DFT results

formula, symmetry, case, functional, remark, substitution energy [eV]
intermetallic WAl5, P6_322, "Li substitutional on W, 1 out of 8", hybrid DFT (HSE06), doubtful, 1.79
calcium aluminum silicide (Ca3Al2Si2), C2/m, "In substitutional on Al, 1 out of 10", GAM, doubtful: it includes the strain energy of another functional's geometry, -0.18
zinc blende AsGa, F-43m, "W substitutional on Ga, 1 out of 16", DFT (LDA), doubtful: it includes the strain energy of another functional's geometry, 3.94
PRh4Si, R-3m, "As substitutional on P, 1 out of 4", DFT (r2SCAN), -, 1.08
VZn7, Fm-3m, "Ga substituting for Zn (next to 12 Zn), 1 in 28", DFT-PBEsol, doubtful, 0.15
CGaMo2 MAX phase, -, "Li substitutional on Mo, 1 out of 16", optB88-vdW, doubtful: it includes the strain energy of another functional's geometry, -0.35
LaAlGe, P63/mmc, "Sr substituting for La (site 1 of 2), 1 in 12", DFT (r2SCAN), -, 0.67
scandium ruthenium germanide (Sc4Ru7Ge6), Im-3m, "Ir substitutional on Ru (6-fold site), 1 out of 14", DFT (LDA), -, -0.65